Bi₂Te₃, 2D sheet by PBEsol => theoretical band gap E_g 0.95 eV